Simulation summary

* Cl2 F4 Rb2 Te1 (I4/mmm): r²SCAN+rVV10 electron DOS effective mass 12 m_0, effective density of states in the conduction band at 300 K 1e+21 cm^-3, spacing of the two lowest CBs 1.28 eV, effective hole mass 1.8 m_0, DOS effective mass m*$_{DOS}$ (holes) 2.9 m_0, effective DOS N$_v$ (T = 300 K) 1.2e+20 cm^-3
* Au6 Hf2 Ru1 (C2/m): DFT-r2SCAN imaginary part of the interband dielectric function at 0.5 eV 40, imaginary part of the interband dielectric function at 0.75 eV 29, imaginary part of the interband dielectric function at 1 eV 30, imaginary part of the interband dielectric function at 1.25 eV 26, imaginary part of the interband dielectric function at 1.5 eV 27, imaginary part of the interband dielectric function at 2 eV 21
* pyrochlore Hg$_2$Mn$_2$SF$_6$: r²SCAN+U 5d-projected electron count per Hg site in the occupied bands 9.9, mean energy of the filled mercury 5d states measured from the valence band edge -7.31 eV, 3d-projected electron count per Mn site in the occupied bands 5.1, mean energy of the filled manganese 3d states measured from the valence band edge -1.98 eV, 3p-projected electron count per S site in the occupied bands 4.8, mean energy of the filled sulfur 3p states measured from the valence band edge -5.31 eV
* Hf2 Pt1 (I4/mmm): DFT-r2SCAN minimum hafnium–platinum bond distance d$_{min}$ 2.87 angstrom